First-principles data

CaAg₅F₈ (space group I-4) by r2SCAN => bulk modulus B0 58 GPa
La₄Fe₃Al₁₆ (space group P4/mmm) by r2SCAN => bulk modulus B0 76 GPa
MgPt₂Au (space group P4/mmm) by r2SCAN => bulk modulus B0 176 GPa
SrAgSb (space group P6₃/mmc) by r²SCAN+rVV10 => bulk modulus B0 50 GPa
Ba₈MgIn₂ (space group C2/m) by r2SCAN => bulk modulus B0 12 GPa
Y₅CS₄ (space group I4/mmm) by r2SCAN => bulk modulus B0 98 GPa
Cs₃B₆H₁₂S₄Br (space group P6₃mc) by r2SCAN => bulk modulus B0 13 GPa
FeCo₃Si₄ (space group R3) by r2SCAN => bulk modulus B0 222 GPa